Computed values

According to r2SCAN+SOC, AlB2P2As (100) (C2, #5) (15.4 Å film) has an IP of 5.04 eV.
According to PBEsol, Bi replacing Ta (Bi_Ta) in Ta3Sn intermetallic (Pm-3n, #223) (1 in 24) has a near-Fermi-level density of states (DOS, window half-width ≈ 0.4 eV) of 0.782 states/eV per atom.
At the MACE-MPA-0 (machine-learned potential) level, Hf2ZrC2N (P3m1, #156) shows a heat of formation of -1.30 eV atom⁻¹.
According to HSE06, a (010)-oriented surface of Sr2AgGa intermetallic (Amm2, #38) (9.1 Å film) has a calculated E_gap of 0.00 eV.
According to HSE06+D3, a nanosheet of Sn2SSe3 (R-3m, #166) (1 layer) has an average nearest-neighbor distance ⟨dNN⟩ of 2.645 Å, a thickness d from the bottommost to the topmost atom of 3.163 Å and a cell parameter a of 7.538 Å.
At the r2SCAN level, neutral Rh on the Cu site (Rh_Cu) in CuRhF6 (copper rhodium fluoride) (R-3, #148) (32-atom cell, from the pure elements) shows an E_form of -0.24 eV.
According to PBEsol, a neutral B interstitial defect (B_i) in Ti3Te (titanium telluride) (Pm-3n, #223) (32-atom cell) has a near-Fermi-level density of states (DOS, window half-width ≈ 0.4 eV) of 1.193 states/eV per atom.
According to HISS, a (110)-oriented surface of HfTiCu intermetallic (P4/nmm, #129) (4.3 Å film) has a near-Fermi-level density of states (DOS, window half-width ≈ 0.2 eV) of 0.973 states/eV per atom.
At the HSE06 level, a (110)-oriented surface of Fe3Pt2Ni5 intermetallic (P4/mmm, #123) (5.5 Å film) shows a net magnetic moment μ of 1.52 μB/atom.
According to r2SCAN+D3(BJ), CaSc4Ga5 intermetallic (P4/mmm, #123) has an atomic volume of 19.2 A^3/atom.
When Fe0.5Ni0.5 (alloy, Fm-3m) is measured, the ordered moment is 2.6 μB (for Fe, neutron diffraction and magnetometry). According to r2SCAN+rVV10, NiFe (R3m) has a near-Fermi-level density of states (DOS, window half-width ≈ 0.4 eV) of 0.849 states/eV per atom, a spin polarisation of the electronic states near the Fermi level of -67.96 % and a largest local spin magnetic moment μ_spin of 2.910 Bohr magnetons.
According to r2SCAN, BaAg2InSe4 (barium silver indium selenide) (I-42m, #121) has an atomic volume of 27.4 A^3/atom.